Simulation summary

r2SCAN+rVV10 gives the cubic Ag(100)/cubic Li3NbO4(100) interface a shortest interatomic distance across the interface of 2.52 Å and an interface dipole Δ of 1.18 eV. r²SCAN predicts that Ta3Sn on CdZnTe2(001) has an interface energy of 1.08 J m-2. a dielectric-dependent hybrid + spin-orbit coupling gives the junction between LaxY1−xScO3 (x = 0.5) and LaGaO3 (substrate: LaGaO3(001)) (remark: this method failed a lab check: barrier for electrons) a conduction band offset (LaGaO3 relative to La0.5Y0.5ScO3) of -0.664 eV. HSE06 + spin-orbit coupling gives Zn0.4375Cd0.5625Se/In0.25Ga0.75As0.25P0.25Sb0.5 on InP(110) a valence band offset (Zn0.4375Cd0.5625Se relative to In0.25Ga0.75As0.25P0.25Sb0.5) of -1.238 eV, a computed band gap of Zn0.4375Cd0.5625Se of 1.684 eV and a computed band gap of In0.25Ga0.75As0.25P0.25Sb0.5 of 0.823 eV. r2SCAN with HSE06 band edges gives a Ca2In contact on 4H-SiC(0001) (remark: this method failed its lab check) a Φ_Bn of 1.08 eV and a Φ_Bp of 2.05 eV. r2SCAN+rVV10 gives monolayer MoTeSe stacked on monolayer PtTeSe an interlayer binding energy of 16.36 meV/Å^2, an interlayer spacing of 3.435 Å and an interface dipole Δ of -0.091 eV. dielectric-dependent PBE0 predicts that amorphous Si0.6Y0.4O1.54N0.17 in contact with 4H-SiC (remark: a learned potential made the glass) has a computed band-gap energy of the gate insulator of 6.842 eV. r2SCAN+rVV10 predicts that Cmce Ga(001) on P42/mnm IrO2(110) has an interface separation energy of 2.58 J m-2, a shortest interatomic distance across the interface of 2.02 Å and a work function of Ga minus that of IrO2 of -1.83 eV. r2SCAN+rVV10 gives the monoclinic CaTiSiO5(100)/orthorhombic K2PtS2(001) interface an interface separation energy of 0.39 J m-2, a shortest interatomic distance across the interface of 2.65 Å and an interface dipole Δ of 1.87 eV. r²SCAN predicts that LaRu2 on ZnO(0001) has an interface energy of -4.35 J m-2. r2SCAN+rVV10 with HSE06 band edges gives P63/mmc Zr(10-11) on I41/amd ZrSiO4(100) (remark: this method failed a lab check: a barrier's change between two metals on one substrate) a Φ_Bn of 1.31 eV and a Φ_Bp of 5.17 eV. r2SCAN+rVV10 with HSE06 band edges predicts that monolayer GeS stacked on monolayer HfS2 (remark: this method failed a lab check: barrier for holes) has a valence band offset (HfS2 relative to GeS) of -1.225 eV.